DFT results

## Ba$_2$InO$_3$Br (P4/nmm)
hybrid DFT (HSE06) results
theoretical smallest direct gap: 3.850 eV